First-principles data

With HISS, we obtain for Al2In2N2PAs (Pmm2) an electronic DOS in a window of about ±0.2 eV centered on the Fermi energy of 0.045 states/eV per atom. With PBEsol, we obtain for SnPb2CGe2 (I-4m2) an electronic DOS in a window of about ±0.2 eV centered on the Fermi energy of 0.293 states/eV per atom.